Calculated properties

At the rVV10 level, AlB2N3 (#38) shows a lattice constant a of 6.598 Å, a lattice constant b of 2.678 Å, a lattice constant c of 14.42 Å, a density of 2.362 g/cm³ and a mean distance to the nearest neighbour of 1.500 Å.